Computed values

Task: estimate the hybrid DFT (HSE06) result for an Au substitutional on Ti (Au_Ti) in tetragonal BaTiO3 (remark: the perfect host is probably unstable at 0 K).
Answer: minimum Au–O interatomic distance in charge state +1 1.96 Å, Au displacement from the ideal lattice site, charge state +1 0.20 Å, minimum Au–O interatomic distance in charge state -1 2.01 Å, Au displacement from the ideal lattice site, charge state -1 0.13 Å, minimum Au–O interatomic distance in charge state -2 2.13 Å and Au displacement from the ideal lattice site, charge state -2 0.11 Å